DFT results

Q: What does DFT-r2SCAN give for BaAgInGa2 (Imm2)?
A: The E_f is -0.42 eV/atom.

Task: estimate the DFT (LDA) result for cubic MoCu2O4 (Fd-3m) (remark: doubtful: it includes the strain energy of another functional's geometry).
Answer: E_f -1.38 eV/atom

Task: estimate the DFT-PBEsol result for orthorhombic SnCdAsP (Ama2) (C2 ordering, 58% unlike pairs).
Answer: E_f -0.06 eV/atom

Q: What does MACE-MPA-0 (machine-learned potential) give for rhombohedral AlZn3ScO6 (R3m)?
A: The E_f is -2.39 eV/atom.

Task: estimate the WC result for tetragonal Li8Pt (I4/mmm) (remark: doubtful: it includes the strain energy of another functional's geometry).
Answer: E_f -0.16 eV/atom

Q: What does DFT (LDA) give for W2MoTe6 (P-6m2)?
A: The E_f is -0.17 eV/atom.

Task: estimate the rVV10 result for C16H8F2N2Te2 (P21/c).
Answer: E_f -0.11 eV/atom

Q: What does r2SCAN-L give for hexagonal RuWTi2N4 (P-6m2)?
A: The E_f is -0.80 eV/atom.